DFT results

Calculations on a free-standing (100) slab of monoclinic (P21/c) Hf0.5Zr0.5O2 with 6 cation layers (Hf/Zr/Hf/Zr plane sequence, 2 substitutional NH on O sites per side per 27 Å² cell) with HSE06 on r2SCAN+rVV10 geometries (remark: this method missed its lab check; sensitive to the arrangement of H; the k-mesh can miss a band edge) yield an ionisation energy from the bulk band edge (mean of both faces) of 6.81 eV.

With HSE06 on r2SCAN+rVV10 geometries, we obtain for a T-phase (P42/nmc) ZrO2 (101) film with 2 layers of metal ions and vacuum on both sides (indices w.r.t. 3.6×3.6×5.2 Å cell, O swapped for 2 F on both sides, 4× per side per 45 Å²) (remark: not checked against measurements; the film left that phase as it relaxed, and what it became depends on the search; the phase may yet survive in DFT; the k-mesh can miss a band edge) an ionization energy averaged over both surfaces of 10.64 eV, an electron affinity averaged over both surfaces of 4.30 eV and a calculated band gap Eg (counting any surface states) of 6.34 eV.

With HSE06 on r2SCAN+rVV10 geometries, we obtain for a free-standing (001) slab of monoclinic (P21/c) HfO2 with 6 cation layers (substitutional NH on O sites, 2 per side per 26 Å² cell) (remark: not checked against measurements; sensitive to the arrangement of H; the k-mesh can miss a band edge) an ionization energy averaged over both surfaces of 6.04 eV, an electron affinity averaged over both surfaces of 1.58 eV and a calculated band gap Eg (counting any surface states) of 4.45 eV.

Calculations on a free-standing (110) film of 4 cation layers cut from rutile (P42/mnm) SnO2 (bare) with one-shot HSE06 on r2SCAN+rVV10 orbitals and geometries (remark: not checked against measurements; the k-mesh can miss a band edge) yield an ionization energy averaged over both surfaces of 8.71 eV.

With r2SCAN+rVV10, we obtain for a free-standing (001) film of 6 cation layers cut from β (C2/m) Ga2O3 (indexed on a 12.2 × 3.0 × 5.8 Å cell, 2×1 cell, with 1 NH3 taken up on each face per 37 Å² cell) (remark: not checked against measurements; sensitive to the arrangement of H; the k-mesh can miss a band edge) an ionization energy averaged over both surfaces of 6.28 eV, an electron affinity averaged over both surfaces of 3.54 eV and a calculated band gap Eg (counting any surface states) of 2.73 eV.

Calculations on a (11-20) slab in vacuum with 14 cation layers cleaved from bulk wurtzite ZnO (space group P6_3mc) (adsorbate-free) with r2SCAN+rVV10 (remark: not checked against measurements; the k-mesh can miss a band edge) yield an ionization energy averaged over both surfaces of 6.24 eV, an electron affinity averaged over both surfaces of 4.89 eV and a calculated band gap Eg (counting any surface states) of 1.35 eV.

Calculations on a T-phase (P42/nmc) HfO2 (101) film with 6 layers of metal ions and vacuum on both sides (indices referred to a 3.6 × 3.6 × 5.2 Å cell, clean surfaces, 1 Be substituting for Hf and 1 O vacancy per 45 Å² surface cell, dopants in the top cation layer) with one-shot HSE06 on r2SCAN+rVV10 orbitals and geometries (remark: not checked against measurements; the doped film is only metastable; the k-mesh can miss a band edge) yield an ionization potential (IP) at the face nearest the dopants of 7.31 eV, an IP (far surface) of 7.23 eV, a dopant-side electron affinity of 2.02 eV, an EA (far face) of 1.94 eV and a calculated band gap Eg (counting any surface states) of 5.29 eV.

Calculations on a free-standing (-111) slab of monoclinic (P21/c) HfO2 with 6 cation layers (clean surfaces, 2 In substituting for Hf and 1 O vacancy per 44 Å² cell, dopants in the subsurface (second) cation layer) with r2SCAN+rVV10 (remark: not checked against measurements; the k-mesh can miss a band edge) yield an ionization potential (IP) at the face nearest the dopants of 6.93 eV, an IP (far surface) of 6.85 eV, a dopant-side electron affinity of 3.84 eV, an EA (far face) of 3.77 eV and a calculated band gap Eg (counting any surface states) of 3.08 eV.

With one-shot HSE06 on r2SCAN+rVV10 orbitals and geometries, we obtain for a free-standing θ-Al2O3(100) slab (C2/m) with 6 cation layers (indexed on a 11.8 × 2.9 × 5.6 Å cell, 2×1 cell, with 1 × (O added as a peroxide) on each face per 33 Å² cell) (remark: not checked against measurements; the k-mesh can miss a band edge) an ionization energy averaged over both surfaces of 8.18 eV, an electron affinity averaged over both surfaces of 1.80 eV and a calculated band gap Eg (counting any surface states) of 6.37 eV.